ordered WVS₃.₅Te₀.₅ (P3m1) was studied in PBE+D3(BJ), where its cell volume per atom equals 18 Å³/atom.
Within PET-OMat-S (machine-learned potential), Sn2Ge3 (R-3m) (-1.6% biaxial strain in the (0001) plane) is found to have a cell volume per atom of 28 Å³/atom.
Within PBE, V₂CuAuSe₄ (P-6m2) (10 GPa) is found to have a cell volume per atom of 17 Å³/atom.
SnSi₂C₃ (P3m1) was studied in PW91, where its cell volume per atom equals 13 Å³/atom.